With PET-OMat-S (machine-learned potential), we obtain for La2Sc3 (R-3m, rhombohedral) a Voigt–Reuss–Hill shear modulus of 22.85 GPa, a Hill-averaged Young's modulus of 56.43 GPa, a c11 of 75.86 GPa, a c12 of 22.38 GPa, a c13 of 14.16 GPa and a c33 of 67.83 GPa. Calculations on the (100) surface of Mg2LaPd2 (I4/mmm) (8.2 Å film) with PBEsol yield a D(E) averaged from about 0.2 eV below to about 0.2 eV above E_F of 0.473 states/eV per atom. With r²SCAN, we obtain for Si3Ge2Sn (Pm, monoclinic) a cell parameter a of 6.985 Å, a cell length b of 4.032 Å and a unit cell dimension c of 9.902 Å. Calculations on P substituting for Se in a sheet of HfPtS3Se (25% P) with HSE06 yield a height difference Δz between the highest and lowest atoms of 3.051 Å, a mean dopant–neighbour distance over the 3 closest atoms of 2.467 Å and a relative variation of the area per atom of 0.265 %. Calculations on Cu incorporated on the Au sublattice (Cu_Au) (11-fold site) in Au2Zn3Sn2 (P63/mmc, hexagonal) (1 in 12) with HSE06 yield a substitution energy of 0.5 eV. With MACE-MPA-0 (machine-learned potential), we obtain for a neutral Al vacancy (V_Al) (site 4 of 4) in YZr3Al8 (R3m, rhombohedral) (36-atom cell, from the pure elements) a ΔE_f of 1.7 eV. Calculations on a (010)-oriented film of Ag5Sn (about 9 Å thick ({110} on the underlying cubic axes), with In for the outermost Ag) with HSE06 (remark: doubtful) yield a D(E) averaged from about 0.2 eV below to about 0.2 eV above E_F of 0.265 states/eV per atom. Calculations on Sc substituting for Hf in MgHfZrPd (P4mm) (1 in 8) with r²SCAN yield a D(E) averaged from about 0.4 eV below to about 0.4 eV above E_F of 0.558 states/eV per atom.